Formula; Space group; Theory; Remark; Result
Ge3S2Se4; No. 164; r2SCAN+D3(BJ); -; "theoretical density 5.055 g/cm^3; nearest-neighbor distance averaged over all atoms 2.495 Å; lattice parameter a 3.533 Å; unit-cell edge length c 18.16 Å; avg. NN distance at the Ge site (6 neighbors) 2.505 Å"
CdSnAsBi; No. 24; DFT (r2SCAN); -; "theoretical density 6.505 g/cm^3; nearest-neighbor distance averaged over all atoms 2.730 Å; lattice parameter a 6.289 Å; lattice parameter b 6.509 Å; unit-cell edge length c 12.85 Å; mean Bi–neighbor distance (4 nearest neighbors) 2.896 Å"
Ga2Fe; No. 47; DFT (PBEsol); -; "theoretical density 7.316 g/cm^3; nearest-neighbor distance averaged over all atoms 2.439 Å; lattice parameter a 2.599 Å; lattice parameter b 4.122 Å; unit-cell edge length c 4.139 Å; avg. NN distance at the Ga site (15 neighbors) 3.079 Å"
NaGeSb; No. 160; DFT (r2SCAN); -; "theoretical density 4.336 g/cm^3; nearest-neighbor distance averaged over all atoms 2.860 Å; lattice parameter a 4.058 Å; unit-cell edge length c 17.51 Å; avg. NN distance at the Sb site (3 neighbors) 2.707 Å"
Sc7ZrAs4; No. 121; DFT (r2SCAN); -; "theoretical density 4.905 g/cm^3; nearest-neighbor distance averaged over all atoms 2.779 Å; lattice parameter a 5.655 Å; unit-cell edge length c 14.94 Å; avg. NN distance at the As site (9 neighbors) 2.868 Å"
InLi5O4; No. 12; DFT (r2SCAN); -; "theoretical density 3.346 g/cm^3; nearest-neighbor distance averaged over all atoms 1.961 Å; lattice parameter a 4.679 Å; lattice parameter b 9.900 Å; unit-cell edge length c 4.647 Å; angle β between the conventional lattice vectors a and c 100.1 °"
Lu3H3I2ClBr3; No. 8; r2SCAN+D3(BJ); -; "theoretical density 6.527 g/cm^3; nearest-neighbor distance averaged over all atoms 2.528 Å; lattice parameter a 6.506 Å; lattice parameter b 11.27 Å; unit-cell edge length c 7.642 Å; angle β between the conventional lattice vectors a and c 106.2 °"
TiZr3Mg2O10; No. 8; hybrid DFT (HSE06); -; "theoretical density 4.275 g/cm^3; nearest-neighbor distance averaged over all atoms 1.976 Å; lattice parameter a 10.19 Å; lattice parameter b 3.918 Å; unit-cell edge length c 10.32 Å; angle β between the conventional lattice vectors a and c 91.15 °"
AlAsS3Se; No. 1; DFT (r2SCAN); -; "theoretical density 3.036 g/cm^3; nearest-neighbor distance averaged over all atoms 2.225 Å; lattice parameter a 5.726 Å; lattice parameter b 5.838 Å; unit-cell edge length c 6.051 Å; avg. NN distance at the Al site (4 neighbors) 2.301 Å"
Na2SiSO6; No. 146; DFT (r2SCAN); -; "theoretical density 3.449 g/cm^3; nearest-neighbor distance averaged over all atoms 1.798 Å; lattice parameter a 4.633 Å; unit-cell edge length c 15.70 Å; avg. NN distance at the S site (6 neighbors) 1.684 Å"
Ti4Al2O11; No. 2; rVV10; -; "theoretical density 2.953 g/cm^3; nearest-neighbor distance averaged over all atoms 1.809 Å; lattice parameter a 5.399 Å; lattice parameter b 5.591 Å; unit-cell edge length c 9.022 Å; avg. NN distance at the Ti site (4 neighbors) 1.841 Å"
AgRu2; No. 155; DFT (r2SCAN); -; "theoretical density 11.77 g/cm^3; nearest-neighbor distance averaged over all atoms 2.712 Å; lattice parameter a 4.776 Å; unit-cell edge length c 13.29 Å; avg. NN distance at the Ag site (12 neighbors) 2.749 Å"
Nb3HfC4; No. 221; DFT (r2SCAN); -; "theoretical density 9.106 g/cm^3; nearest-neighbor distance averaged over all atoms 2.258 Å; lattice parameter a 4.517 Å; avg. NN distance at the Hf site (6 neighbors) 2.258 Å"
LaRbKAsSe4; No. 10; DFT (r2SCAN); -; "theoretical density 4.422 g/cm^3; nearest-neighbor distance averaged over all atoms 2.981 Å; lattice parameter a 7.375 Å; lattice parameter b 4.260 Å; unit-cell edge length c 8.203 Å; angle β between the conventional lattice vectors a and c 107.6 °"
PbZr2AsTe2; No. 115; r2SCAN+D3(BJ); -; "theoretical density 8.407 g/cm^3; nearest-neighbor distance averaged over all atoms 2.984 Å; lattice parameter a 4.078 Å; unit-cell edge length c 8.549 Å; avg. NN distance at the Pb site (8 neighbors) 2.948 Å"
SrAl2HfO6; R3; DFT (r2SCAN); -; "theoretical density 6.550 g/cm^3; nearest-neighbor distance averaged over all atoms 1.959 Å; lattice parameter a 5.232 Å; unit-cell edge length c 13.35 Å; avg. NN distance at the Al site (6 neighbors) 1.934 Å"
LiYSe2; R-3m; DFT (PBEsol); -; "theoretical density 4.738 g/cm^3; nearest-neighbor distance averaged over all atoms 2.804 Å; lattice parameter a 4.010 Å; unit-cell edge length c 19.16 Å; avg. NN distance at the Se site (6 neighbors) 2.812 Å"
BaSr2Mn2O8; R3m; hybrid DFT (HSE06); -; "theoretical density 4.850 g/cm^3; nearest-neighbor distance averaged over all atoms 1.866 Å; lattice parameter a 5.623 Å; unit-cell edge length c 20.65 Å; mean Ba–neighbor distance (6 nearest neighbors) 2.748 Å; mean Sr–neighbor distance (6 nearest neighbors) 2.691 Å"
VCrIr3Ni3; P-6m2; DFT (r2SCAN); doubtful: two programs disagree under PBEsol; theoretical density 14.12 g/cm^3
PbLaS2Cl; No. 11; hybrid DFT (HSE06); -; "theoretical density 4.293 g/cm^3; nearest-neighbor distance averaged over all atoms 2.813 Å; lattice parameter a 7.348 Å; lattice parameter b 4.358 Å; unit-cell edge length c 11.20 Å; angle β between the conventional lattice vectors a and c 106.0 °"
Ge3Sn; R3m; DFT (PBEsol); -; "theoretical density 5.431 g/cm^3; nearest-neighbor distance averaged over all atoms 2.507 Å; lattice parameter a 4.171 Å; unit-cell edge length c 20.49 Å; avg. NN distance at the Sn site (4 neighbors) 2.608 Å"
Sn5C3Ge2; I-4m2; DFT (PBEsol); -; "theoretical density 6.326 g/cm^3; nearest-neighbor distance averaged over all atoms 2.338 Å; lattice parameter a 3.846 Å; unit-cell edge length c 27.49 Å; average distance from the Sn site to the atoms in its nearest-neighbour shell 2.323 Å"
PtNi3W; No. 8; DFT (r2SCAN); -; "theoretical density 14.86 g/cm^3; nearest-neighbor distance averaged over all atoms 2.534 Å; lattice parameter a 8.142 Å; lattice parameter b 3.621 Å; unit-cell edge length c 5.825 Å; angle β between the conventional lattice vectors a and c 133.8 °"
W4Nb; No. 87; DFT (r2SCAN); -; "theoretical density 16.92 g/cm^3; nearest-neighbor distance averaged over all atoms 2.752 Å; lattice parameter a 7.142 Å; unit-cell edge length c 3.186 Å; avg. NN distance at the Nb site (8 neighbors) 2.780 Å"
NaGaVO4; I-4; DFT (r2SCAN); -; "theoretical density 3.288 g/cm^3; nearest-neighbor distance averaged over all atoms 1.879 Å; lattice parameter a 5.027 Å; unit-cell edge length c 8.300 Å; avg. NN distance at the Ga site (4 neighbors) 1.836 Å"
NiCoZr4; No. 97; DFT (r2SCAN); -; "theoretical density 7.325 g/cm^3; nearest-neighbor distance averaged over all atoms 2.714 Å; mean Co–neighbor distance (10 nearest neighbors) 2.720 Å; mean Ni–neighbor distance (10 nearest neighbors) 2.720 Å"
CdZnTe2; No. 31; DFT (r2SCAN); -; "theoretical density 5.587 g/cm^3; nearest-neighbor distance averaged over all atoms 2.712 Å; lattice parameter a 4.483 Å; lattice parameter b 7.878 Å; unit-cell edge length c 7.287 Å; mean Zn–neighbor distance (4 nearest neighbors) 2.683 Å"
SnRh3; No. 221; DFT (r2SCAN); -; "theoretical density 11.75 g/cm^3; nearest-neighbor distance averaged over all atoms 2.774 Å; lattice parameter a 3.923 Å; minimum distance from Rh to any other atom 2.774 Å"
Nb2GaLuO8; No. 8; DFT (r2SCAN); -; "theoretical density 5.663 g/cm^3; nearest-neighbor distance averaged over all atoms 1.921 Å; lattice parameter a 12.89 Å; lattice parameter b 3.873 Å; unit-cell edge length c 6.858 Å; angle β between the conventional lattice vectors a and c 106.9 °"
SnY4N2S; No. 187; DFT (r2SCAN); -; "theoretical density 5.731 g/cm^3; nearest-neighbor distance averaged over all atoms 2.585 Å; lattice parameter a 3.580 Å; unit-cell edge length c 13.95 Å; avg. NN distance at the Y site (3 neighbors) 2.446 Å"
Co3NiRu4; Im-3m; DFT (r2SCAN); -; "theoretical density 10.47 g/cm^3; nearest-neighbor distance averaged over all atoms 2.545 Å; lattice parameter a 5.877 Å; avg. NN distance at the Ru site (8 neighbors) 2.545 Å"
TaLaBa2O6; No. 148; DFT (r2SCAN); -; "theoretical density 7.078 g/cm^3; nearest-neighbor distance averaged over all atoms 2.184 Å; lattice parameter a 6.156 Å; unit-cell edge length c 14.81 Å; avg. NN distance at the Ta site (6 neighbors) 2.002 Å"